formula  case  theory  remark  result
Ru(0001), with a quarter layer of O in hcp hollows (2×2)  surface Ru atom (bonded to H, O and 9 Ru, and to Si of the adsorbate; 1.0 Å below the adsorbate-free surface's top heavy atom; one of 2 alike) beside reacted SiH4 (split into SiH2 (on Ru) and 2 × H (on Ru)), coverage 0.99 per nm²  r2SCAN ΔSCF on r2SCAN+rVV10 geometries  its lab check passed, but had no case like this; other products may be lower  core-level Ru 3d5/2 binding energy (from the Fermi level, calibrated to one measured line) 280.00 eV; core-level Ru 3d5/2 binding-energy shift (relative to the substrate's own line) 0.01 eV; initial-state part of the Ru 3d5/2 shift (relative to the substrate's own line) -0.01 eV; final-state (screening) part of the Ru 3d5/2 shift (relative to the substrate's own line) 0.02 eV
pristine RuAl (110) facet  surface Ru atom (bonded to 6 Al and 4 Ru, and to 2 C of the adsorbate; 0.2 Å above the adsorbate-free surface's top heavy atom) beside reacted MgCp2 (split into C5H5Mg (on Al and Ru) and C5H5 (on Ru)), coverage 1.00 per nm²  RPBE ΔSCF on r2SCAN+rVV10 geometries  its lab check passed, but had no case like this; its calibration, in a metal, may not carry over; other products may be lower  core-level Ru 3d5/2 binding energy (from the Fermi level, calibrated to one measured line) 279.01 eV
gaseous (2,4-dimethylpentadienyl)(ethylcyclopentadienyl)ruthenium (Ru(EtCp)(dmpd))  Ru atom (bonded to 10 C), isolated molecule  PBEsol ΔSCF on r2SCAN+rVV10 geometries  its lab check passed, but lacked some of these elements; its calibration, in a metal, may not carry over; less sure for a transition metal in a compound  core-level Ru 3d5/2 binding energy (from the vacuum level, calibrated to one measured line) 285.53 eV
hydrogen-terminated silicon (111) with one hydrogen atom on each outermost silicon atom  Ru atom (bonded to 4 O) of intact adsorbed RuO4, coverage 0.87 per nm²  r2SCAN ΔSCF on r2SCAN+rVV10 geometries  its lab check passed, but had no case like this; its calibration, in a metal, may not carry over; at best metastable, as a reacted form is lower; a bond of the surface opens; less sure, as electrons probably drifted into a level that the hole pulls down; functionals disagree widely; less sure for a transition metal in a compound  core-level Ru 3d5/2 binding energy (from the vacuum level of the adsorbate-free surface, calibrated to one measured line) 288.56 eV